Calculated properties

Compound  Symmetry  System  Functional  Remark  Result
reaction of adsorbed SiF with adsorbed H to form adsorbed HF and adsorbed Si on rhodium (100)  -  -  rev-vdW-DF2  -  TS F···Si distance (bond cleavage) 1.99 Å; TS F···H distance (bond formation) 1.11 Å; absolute value of the transition-state imaginary frequency, frozen slab 658 cm⁻¹; q_ads(TS), net Bader charge 0.86 e; zero-point vibrational energy correction to the forward reaction barrier -0.04 eV
the aqueous cleavage of the Si-O bond of Si(CH3)(OH)2-OSiH3 (a cluster model of a low-k organosilicate) by HF  -  4 further explicit waters, etchant at 1 mol/L, associative path  LC-ωPBE-D3(BJ)/SMD//B3LYP-D4  this method missed its lab check; the change with temperature is unreliable  decadic logarithm of the Eyring–Polanyi rate per bond in s⁻¹ at 80 °C with etchant at 1 mol dm⁻³ 0.7
the second intermediate in the aqueous cleavage of the Si-O bond of Si-OH at a corner of the cage Si4O6, whose other corners bear H (a cluster model of SiO2) by acid hydrolysis with H3O⁺  -  3 further explicit waters, etchant at 1 mol/L, associative path; at this point: adduct  ωB97M-V/SMD//B3LYP-D4  -  Wiberg index of the scissile Si–O bond to the leaving group 0.41; partial charge on the central Si from IAO population analysis 1.89 e; IAO partial charge of the leaving oxygen atom -0.69 e
wurtzite aluminum nitride  P6_3mc  Ge atom occupying an Al lattice site paired with a B atom occupying an Al lattice site, charge 0, spin 1/2, about C1 symmetry, nucleus: Al with 4 N at 1.88 to 1.89 Å, 3.18 Å from the atom with the most spin  PBEsol on HSE06 geometries  this charge is never the stable one; the isotropic part lacks core polarization  isotropic ²⁷Al HFCC 18.6 MHz; ²⁷Al dipolar hyperfine coupling b (A_∥ = a_iso + 2b) 1.26 MHz
4H-silicon carbide  -  Ga atom occupying a Si lattice site paired with a F atom occupying a C lattice site, lowest-energy configuration for each charge state  DD-r2SCAN  not checked against measurements  lowest principal elastic dipole moment at charge +2 and E_F = E_v (positive sign: defect expands the lattice) 6.3 eV; second-largest principal value of the elastic dipole tensor P_ij at q = +2 with the Fermi level at the valence band edge (positive sign for expansion) 11.7 eV; maximum principal elastic dipole, charge +2, E_F − E_VBM = 0 (positive for expansion) 12.6 eV
gas-phase ligand exchange MoCp2Cl2 + AlCl3 → MoCpCl3 + AlCpCl2  -  -  ωB97X-D3(BJ)  -  internuclear separation of the reacting Mo–C bond in the first reactant 2.22 Å; Mo–C Mayer bond order in the first reactant (reacting bond) 2.61; Hirshfeld partial charge on the Mo atom of the first reactant 0.50 e; second reactant's reacting Al–Cl bond length 2.07 Å; Al–Cl Mayer bond order in the second reactant (reacting bond) 1.27; q(Al) (Hirshfeld, second reactant) 0.54 e
H-covered Si0.5Ge0.5(100) surface (2×1, 1 H on each dimer atom)  -  etch step (*Ge)(*Si)(*SiH)Ge(OH) + H2O(g) → (*Ge)(*Si)Ge(OH)2 + *SiH2 (H2O breaking the Ge-Si dimer bond), at the Ge initially bonded to O (1.81 Å), Si (2.40 Å), Si (2.48 Å) and Ge (2.45 Å), breaking its 2.48 Å bond, 1.22 nm² cell  r2SCAN+rVV10  this method missed its lab check on barriers; one random arrangement of the alloy  activation energy from the adsorbed state 1.41 eV; energy of the transition state with respect to the infinitely separated reactants 0.90 eV; E_a (reverse) 1.30 eV
MFM capacitor at V = 0 (film: Pca21 Hf0.5Zr0.5O2 (001), both electrodes: TaN (111) with Ta termination)  -  8 cation planes thick, ordered alloy, rock-salt TaN strained to fit the film, abrupt single-domain model, polarization counted from cubic fluorite, with 1 O removed for each outermost cation at its top interface, at the bottom electrode  PBEsol with a finer k-mesh on r2SCAN+rVV10 geometries  the same calculation in r2SCAN+rVV10 missed its lab check; an electrode reconstructed; includes any change in the interface's bonding  Φ_n(P away from electrode) − Φ_n(P toward electrode) -0.83 eV